* Al3P2As (space group I-4m2): PET-OMAD-S+D3(BJ) (machine-learned potential) isotropic shear modulus μ (Hill approximation) 39.86 GPa, Young's modulus (Voigt–Reuss–Hill average) 102.9 GPa, stiffness matrix element C11 144.7 GPa, stiffness matrix element C12 37.33 GPa, stiffness matrix element C13 64.54 GPa, stiffness matrix element C33 116.4 GPa
* AuNNbZr₂ (space group P4/mmm): MACE-MPA-0 (machine-learned potential) isotropic shear modulus μ (Hill approximation) 63.96 GPa, Young's modulus (Voigt–Reuss–Hill average) 169.6 GPa, stiffness matrix element C11 259.5 GPa, stiffness matrix element C12 91.02 GPa, stiffness matrix element C13 117.1 GPa, stiffness matrix element C33 298.9 GPa